Simulation summary

Ba<sub>3</sub>TaNbCrO<sub>9</sub> (P3m1) by hybrid DFT (HSE06) => mean density of states in a window of roughly ±0.4 eV centred on E<sub>F</sub> 0.079 states/eV per atom, spin polarisation of the electronic states near the Fermi level -99.15 %, maximum local spin moment 2.523 μB
AgAl (C2/m), neutral Al vacancy (next to 4 Ag and 8 Al), 24-atom cell by HSEsol => mean density of states in a window of roughly ±0.4 eV centred on E<sub>F</sub> 0.259 states/eV per atom
C54 TiSi<sub>2</sub> (Fddd), Fe dopant on a Ti site, 1 out of 12 by DFT (r2SCAN) => mean density of states in a window of roughly ±0.4 eV centred on E<sub>F</sub> 0.339 states/eV per atom
B1 ZrC, Mn dopant on a Zr site, 1 out of 16 by optB88-vdW => mean density of states in a window of roughly ±0.4 eV centred on E<sub>F</sub> 0.172 states/eV per atom, spin polarisation of the electronic states near the Fermi level 0.30 %, M<sub>tot</sub> per cell 2.794 μB, maximum local spin moment 2.590 μB
Ti6Rh7Al16 (Fm-3m), Ge substituting for Al (9-fold site), 1 in 16 by HSE12 => mean density of states in a window of roughly ±0.4 eV centred on E<sub>F</sub> 0.294 states/eV per atom
Nb<sub>3</sub>Au<sub>2</sub> intermetallic (I4/mmm), Cr dopant on an Au site, 1 out of 10 by DFT (PBEsol) => mean density of states in a window of roughly ±0.4 eV centred on E<sub>F</sub> 0.725 states/eV per atom, spin polarisation of the electronic states near the Fermi level -1.41 %, M<sub>tot</sub> per cell 3.273 μB, maximum local spin moment 2.980 μB
Ti<sub>2</sub>Sn intermetallic (P6<sub>3</sub>/mmc), Nb dopant on a Ti site (14-fold site), 1 out of 24 by r2SCAN+SOC => mean density of states in a window of roughly ±0.4 eV centred on E<sub>F</sub> 0.801 states/eV per atom
Co<sub>2</sub>Al<sub>2</sub>Ge (cobalt aluminum germanide) (P-3m1), neutral Ge-on-Al antisite, 30-atom supercell by DFT (PBEsol) => mean density of states in a window of roughly ±0.4 eV centred on E<sub>F</sub> 0.569 states/eV per atom
HfIrCoAl intermetallic (I-4m2) by BLYP => mean density of states in a window of roughly ±0.4 eV centred on E<sub>F</sub> 0.432 states/eV per atom, spin polarisation of the electronic states near the Fermi level 28.37 %, maximum local spin moment 0.932 μB
Ta<sub>3</sub>MoSi<sub>2</sub>C<sub>6</sub> (P3m1), P dopant on a C site (site 5 of 6), 1 out of 24 by hybrid DFT (HSE06) => mean density of states in a window of roughly ±0.4 eV centred on E<sub>F</sub> 0.310 states/eV per atom
VTaC<sub>2</sub> (vanadium tantalum carbide) (P3), neutral Ta monovacancy (site 1 of 3), 36-atom supercell by DFT (PBEsol) => mean density of states in a window of roughly ±0.4 eV centred on E<sub>F</sub> 0.521 states/eV per atom
La<sub>3</sub>AlO (lanthanum aluminum oxide) (Pm-3m), neutral Al monovacancy, 40-atom supercell by DFT (PBEsol) => mean density of states in a window of roughly ±0.4 eV centred on E<sub>F</sub> 0.753 states/eV per atom
Y<sub>4</sub>AlS<sub>3</sub> (yttrium aluminum sulfide) (Cmmm), Cd dopant on an Al site, 1 out of 4 by DFT (PBEsol) => mean density of states in a window of roughly ±0.4 eV centred on E<sub>F</sub> 0.407 states/eV per atom
HfTiMoCu intermetallic (P4mm) by hybrid DFT (HSE06) => mean density of states in a window of roughly ±0.4 eV centred on E<sub>F</sub> 0.713 states/eV per atom
Ti<sub>3</sub>Sb (titanium antimonide) (I4/mcm) by DFT (LDA) => mean density of states in a window of roughly ±0.4 eV centred on E<sub>F</sub> 1.092 states/eV per atom
Ag<sub>3</sub>AuIn<sub>4</sub>Sn<sub>4</sub> intermetallic (P-43m) by DFT (PBEsol) (remark: doubtful) => mean density of states in a window of roughly ±0.4 eV centred on E<sub>F</sub> 0.344 states/eV per atom
La<sub>6</sub>AuGa intermetallic (C2/m) by r2SCAN+rVV10+SOC => mean density of states in a window of roughly ±0.4 eV centred on E<sub>F</sub> 0.968 states/eV per atom
CoPdNi<sub>2</sub> intermetallic (I-4m2), neutral Ni monovacancy (site 1 of 2), 32-atom supercell by DFT (r2SCAN) => mean density of states in a window of roughly ±0.4 eV centred on E<sub>F</sub> 1.072 states/eV per atom, spin polarisation of the electronic states near the Fermi level -72.58 %, M<sub>tot</sub> per cell 30.29 μB, maximum local spin moment 2.163 μB
La2TiRh4Si3 (C222) by rev-vdW-DF2 => mean density of states in a window of roughly ±0.4 eV centred on E<sub>F</sub> 0.678 states/eV per atom
Mn5Si3-type Zr5Si3 (P63/mcm), Cr substituting for Zr (8-fold site), 10% Cr by OFR2 => mean density of states in a window of roughly ±0.4 eV centred on E<sub>F</sub> 0.539 states/eV per atom
BaGa<sub>2</sub>Ge<sub>2</sub> (barium gallium germanide) (P-3m1) by BEEF-vdW => mean density of states in a window of roughly ±0.4 eV centred on E<sub>F</sub> 0.257 states/eV per atom
Cu<sub>2</sub>C<sub>3</sub>S<sub>3</sub> (P-1) by DFT (LDA) (remark: doubtful: the average over energy may be far from the value at the Fermi level itself, and can even change the other way) => mean density of states in a window of roughly ±0.4 eV centred on E<sub>F</sub> 0.222 states/eV per atom
TaNbCr<sub>2</sub>Mo<sub>8</sub> intermetallic (C2/m) by AM05 => mean density of states in a window of roughly ±0.4 eV centred on E<sub>F</sub> 0.612 states/eV per atom
L21 TiPd<sub>2</sub>In, Au dopant on a Pd site, 1 out of 16 by HISS => mean density of states in a window of roughly ±0.4 eV centred on E<sub>F</sub> 0.550 states/eV per atom